Computed values

- amorphous oxide with a metal composition of In:Ga:Zn = 2:2:1, O atom (bonded to 3 In at 2.00 to 2.10 Å), defect-free, quenched sample 1: LAK on r2SCAN geometries (remark: such values missed their lab check; a learned potential made the glass) quadrupole coupling C_Q of ¹⁷O 4.14 MHz
- amorphous-phase Ga2O3, Ga atom (bonded to 5 O; 3.98 Å from the defect) at interstitial H (charge -1; as a hydroxyl; nearest metals Ga at 2.4 Å, Ga at 2.4 Å, Ga at 2.8 Å, Ga at 3.2 Å and Ga at 3.4 Å): r2SCAN (remark: such values missed their lab check; a learned potential made the glass; metals trap two of the electrons, and in HSE06 such forms are almost never as stable as charge +1; includes a lasting rearrangement of the glass) quadrupole coupling C_Q of ⁷¹Ga 22.2 MHz, field-gradient asymmetry η 0.16
- TaC in Fm-3m, Zn on C's site: optB86b-vdW on r2SCAN geometries (remark: not checked against measurements) solution energy (against bulk Zn and diamond) 4.09 eV
- aqueous half-reaction [Sn(OH)3(H2O)3]⁺ + 2 H⁺ + 2 e⁻ ⇌ [Sn(OH)(H2O)3]⁺ + 2 H2O: PBE0-D3(BJ)/SMD//B3LYP-D4 with no outer waters (remark: the same calculation in ωB97M-V/SMD missed its lab check; the method's mean absolute error on like measurements is 0.38 V) standard reduction potential vs SHE 0.44 V
- wurtzite GaN in P63mc, Al on Ga's site next to interstitial N, charge +1, spin 1, about Cs symmetry, nucleus: N with 1 N at 1.26 Å and 2 Ga at 1.96 Å, part of the defect and with the most spin: HSE06 isotropic ¹⁴N hyperfine coupling a 12.8 MHz, axial ¹⁴N hyperfine coupling b (A∥ = a + 2b) 13.1 MHz, quadrupole coupling eQVzz/h of ¹⁴N 0.53 MHz, field-gradient asymmetry η 0.65, net spin on the atom (in its Voronoi cell) 0.816 electrons, net s spin on the atom (in its PAW sphere) 0.019 electrons
- β-Si3N4(0001) surface with 6.0 NH2/nm² and 6.0 NH/nm², reaction N-H* + ZrCp(NMe2)3 → N-Zr(C5H5)(NMe2)2* + HNMe2 (first ligand exchange), 1.50 nm² cell: r2SCAN+rVV10 length of the new Zr-N bond in the product 2.09 Å
- the gas-phase dissociation AlF3(py) → AlF2(py) + F, py: pyridine: ωB97M-V//ωB97X-D3(BJ) (remark: not checked against measurements) bond dissociation energy at 0 K 7.22 eV
- an O vacancy with added NH near the interface of amorphous Al2O3 on amorphous InGaZn4O7, 0.1 Å into the amorphous Al2O3 from interface 1: HSE06 (remark: one site in one model; the passivant doesn't stay bonded at the defect) net spin moment (charge state +1) 1 μB, largest Hirshfeld spin of one atom, on N (charge state +1) 0.69 μB
- NiSi in Pnma, No. 62, oxygen atoms inserted at random interstitial positions, 12.0 per 100 lattice sites: PBEsol (remark: a cell changed shape, which a film might not allow; not fully relaxed) density of states at the Fermi level 0.34 states/(eV atom)
- 4H-SiC(0001), with one H on each top Si atom, after adsorbing 1.0 HCl per nm², removal of one surface atom as SiCl(g), 0.98 nm² cell: r2SCAN+rVV10 (remark: not checked against measurements; a rebuilt layer, which a real surface needn't reach; an upper bound; on the hexagonally stacked one of this polytype's two terraces) removal energy (at the easiest site found, with any ligands taken from the surface) 9.53 eV
- pseudomorphic In0.5Al0.5As/In0.5Ga0.5As(001), Ga atom (bonded to 4 As at 2.49 Å; 8.1 Å into the In0.5Ga0.5As from the interface) in a stack: PBEsol ΔSCF on HSE06 geometries (remark: atoms' shifts narrowly missed their lab check; one small model of the interface; the alloy is an ordered stand-in) core-level Ga 2p binding-energy shift (relative to the mean line inside the In0.5Ga0.5As) 0.00 eV, initial-state part of the Ga 2p shift (relative to the mean line inside the In0.5Ga0.5As) 0.00 eV, final-state (screening) part of the Ga 2p shift (relative to the mean line inside the In0.5Ga0.5As) 0.00 eV
- ZnO, copper at the zinc position neighboring a zinc vacancy, charge 0, spin 3/2, about C1 symmetry, nucleus: Zn with 4 O at 1.94 to 2.00 Å, 5.63 Å from the atom with the most spin: PBEsol on HSE06 geometries (remark: another electronic state than HSE06's; sensitive to the k-mesh; the isotropic part lacks core polarization) isotropic ⁶⁷Zn hyperfine coupling a -4.00 MHz, axial ⁶⁷Zn hyperfine coupling b (A∥ = a + 2b) -0.46 MHz
- bixbyite In2O3, nitrogen at the oxygen position, charge +3, spin 1, about C1 symmetry, nucleus: O with 4 In at 2.15 to 2.25 Å, 2.86 Å from the atom with the most spin: r2SCAN on HSE06 geometries quadrupole coupling eQVzz/h of ¹⁷O -1.21 MHz, net spin on the atom (in its Voronoi cell) 0.036 electrons
- Ni in place of one Al atom in the top plane of the Al/Ir-terminated IrAl(110) surface: r2SCAN+rVV10 on rescaled rev-vdW-DF2 geometries (remark: the same calculation in rev-vdW-DF2 missed its lab check on pure metals) substitution energy (Ni taken from ferromagnetic solid Ni, Al returned to solid Al) 2.68 eV, segregation energy (from the like site 4.4 Å deep, negative if this site is favored) 0.13 eV
- amorphous oxide with a metal composition of In:Ga:Zn = 2:1:1, O atom (bonded to 1 In, 1 Ga and 1 Zn; 2.85 Å from the defect) at an O vacancy (charge 0; the missing O was bonded to 1 In and 2 Ga; nearest metals In at 1.5 Å, Ga at 1.7 Å, Ga at 2.8 Å, Zn at 3.2 Å and Zn at 3.3 Å): r2SCAN (remark: not checked against measurements; a learned potential made the glass; with the core hole its sign may differ) initial-state O 1s binding-energy shift (relative to its element's mean in the defect-free film) -0.39 eV, initial-state O 1s binding-energy shift (relative to the same atom without the defect) -0.06 eV
- gas-phase electron-impact dissociative ionization SnH2I + e⁻ → I⁺ + SnH2 + 2e⁻: r2SCAN-D4//ωB97X-D3(BJ) (remark: not checked against measurements) thermochemical threshold energy at 0 K 12.31 eV
- initially clean Ge(100)-p(2×2) with buckled dimers after adsorption of 6.3 Cl atoms per nm², removal of one surface atom as GeCl4(g), 1.28 nm² cell: RPBE//r2SCAN+rVV10 (remark: not checked against measurements; an upper bound) removal energy (at the easiest site found, with any ligands taken from the surface) 2.58 eV
- p(2×2) asymmetric-dimer reconstruction of clean Si(100), S atom (bonded to H and C, and to Si of the surface) of intact adsorbed BuSH, coverage 0.85 per nm²: r2SCAN on r2SCAN+rVV10 geometries Bader charge of S (ground state) -0.18 e, Bader charge of S (with the core hole, counting its charge) -0.21 e, adsorbate's gain of Bader electrons with the core hole (which overstates the charge transfer) 0.41
- methyl-terminated amorphous SiO2 with residual OH (2.8 Si-CH3 and 1.4 OH per nm²), a model of SiOCH, reaction O-H* + Ru(EtCp)2 → O-Ru(EtCp)* + EtCpH (Ru(EtCp)2 = bis(ethylcyclopentadienyl)ruthenium) at a full inhibitor layer of (dimethylamino)dimethyl(3,3,3-trifluoropropyl)silane (bound by SiMe2(C2H4CF3)(NMe2) + H* → SiC5H10F3* + C2H7N; 0.7 per nm²), 1.45 nm² cell: rev-vdW-DF2//r2SCAN+rVV10 (remark: not checked against measurements; an unconfirmed saddle; includes a rearrangement of the surface; one patch of a glass that a learned potential made; the slab may have a lower form) transition-state energy (relative to the separated reactants) 1.91 eV, activation barrier (from the adsorbed state) 2.58 eV, shift of the transition-state energy by the inhibitor (inhibited less uninhibited surface, each at its best site) 0.70 eV
- the gas-phase ion-pair formation e⁻ + GaCl2Br → GaClBr⁺ + Cl⁻ + e⁻: r2SCAN-D4//ωB97X-D3(BJ) (remark: not checked against measurements) thermochemical threshold energy at 0 K 8.56 eV
- alpha-BeO, phosphorus at the oxygen position: DD-RSH-CAM (remark: an unsure finite-size correction; the host's gap may be too wide; this method missed its lab check) transition level above valence band (+5/+3) 3.90 eV, transition level below conduction band (+5/+3) 7.77 eV
- amorphous In-Ga-Zn oxide (In:Ga:Zn = 1:3:6), O atom (bonded to 1 Ga and 2 Zn; 3.01 Å from the defect) at an O vacancy holding one H (charge +1; as H on metal; the missing O was bonded to 2 Ga and 1 Zn; nearest metals Ga at 1.8 Å, Zn at 2.3 Å, Ga at 2.3 Å, Zn at 3.1 Å and Ga at 3.1 Å): HSE06 on r2SCAN geometries (remark: such values missed their lab check; a learned potential made the glass) quadrupole coupling C_Q of ¹⁷O 5.21 MHz
- fluorinated alpha-Al2O3(0001), 10.2 F/nm², reaction Al* + PMe3(g) → Al(PMe3)* at a top Al atom (originally bonded to 3 F and 3 O), in a rebuilt form of the surface, 1.37 nm² cell: ωB97M-V//r2SCAN+rVV10 (remark: not checked against measurements; a state may be metastable; the starting site has a lower form; the surface has many rebuilt forms, and lower ones may exist) reaction energy of the ligand's uptake -2.12 eV
- clean (111) surface of iridium, N atom (bonded to 2 H, and to 2 Ir of the surface) of intact adsorbed NH2, coverage 0.98 per nm²: r2SCAN on r2SCAN+rVV10 geometries Bader charge of N (ground state) -1.11 e, Bader charge of N (with the core hole, counting its charge) -1.20 e, adsorbate's gain of Bader electrons with the core hole (which overstates the charge transfer) 0.68
- amorphous oxide with a metal composition of In:Ga:Zn = 1:3:2, Ga atom (bonded to 4 O; to 5 O without the defect; 3.23 Å from the defect) at an O vacancy (charge +2; the missing O was bonded to 1 In, 1 Ga and 1 Zn; nearest metals In at 2.4 Å, Zn at 2.4 Å, Ga at 3.2 Å, Ga at 3.3 Å and In at 3.4 Å): r2SCAN (remark: such values missed their lab check; a learned potential made the glass; includes a lasting rearrangement of the glass) quadrupole coupling C_Q of ⁷¹Ga 15.8 MHz, field-gradient asymmetry η 0.84
- InGaZnO4 (amorphous, quench rate = 3 K/ps), 96 O atoms, defect-free, quenched sample 1: r2SCAN (remark: such values missed their lab check; a learned potential made the glass) mean size of the quadrupole coupling C_Q of ¹⁷O (over all) 3.64 MHz, mean size of the quadrupole coupling C_Q of ¹⁷O (over the 46 bonded to 3 metals) 4.74 MHz, mean size of the quadrupole coupling C_Q of ¹⁷O (over the 50 bonded to 4 metals) 2.63 MHz
- an isolated pair of neutral V and Ru atoms, lowest electronic state found, the interaction energy over the bare nuclei's repulsion: scalar-relativistic r2SCAN (remark: not checked against measurements) screening function (0.6 Å apart) 0.0392, screening function (0.7 Å apart) 0.0253, screening function (0.8 Å apart) 0.0160
- the gas-phase reaction Hf(CH3O)(MeCp)2(CH3) + SiH3NHSiH3 → Hf(N(SiH3)2)(CH3O)(MeCp)2 + CH4, second reactant: a molecular model of an imide bridge; surface modeled: silicon nitride: r2SCAN-D4//ωB97X-D3(BJ) (remark: not checked against measurements) activation enthalpy at 298 K (from separated reactants, singlet path) 78.1 kJ/mol
- bare TiN(100) surface, reaction [C4H11O3Si]* + Ru(tmm)(CO)3 → [C4H11O3Si]Ru(tmm)(CO)2* + CO (Ru(tmm)(CO)3 = tricarbonyl(trimethylenemethane)ruthenium) at a full inhibitor layer of butyltrihydroxysilane (bound by Si(nBu)(OH)3 → SiC4H11O3* + ½ H2; 5.6 per nm²), less one molecule per cell,, 1.78 nm² cell, gas at 10 Pa: transition-state theory on r2SCAN+rVV10 (remark: not checked against measurements; from a constrained structure, not a true saddle; the final products' energy is unknown; with estimated vibrations) log10 of the net rate per site in s⁻¹, ignoring competing reactions (150 °C) -42.3, log10 of the net rate per site in s⁻¹, ignoring competing reactions (250 °C) -34.7, log10 of the net rate per site in s⁻¹, ignoring competing reactions (350 °C) -29.5
- gas-phase dissociation TeCl(OMe)⁻ → Te(OMe) + Cl⁻: ωB97M-V//ωB97X-D3(BJ) (remark: not checked against measurements) dissociation energy at 0 K 1.10 eV
- clean (110) surface of molybdenum, C atom (bonded to 2 C and N, and to Mo of the surface; C-C 1.41 to 1.45 Å, C-N 1.43 Å, C-surface Mo 2.47 Å) of intact adsorbed benzotriazole, coverage 0.89 per nm²: RPBE ΔSCF on r2SCAN+rVV10 geometries (remark: its lab check passed, but had no case like this) core-level C 1s binding energy (from the Fermi level, calibrated to one measured line) 285.69 eV
- the gas-phase dissociation IrI(CO)2 → IrI(CO) + CO: ωB97M-V//ωB97X-D3(BJ) (remark: not checked against measurements; unsure, as CCSD(T) disagrees; includes a large, rough spin-orbit shift; a ground state's spin is unsure) bond dissociation energy at 0 K 2.19 eV